Calculated properties

Th2FeS5 in C2/c, without spin polarization by DFT-PBEsol => volume per atom 20.0 Å^3/atom
Co3NiFe4 in Im-3m by PET-OMat-S (machine-learned potential) => enthalpy of formation -0.02 eV atom⁻¹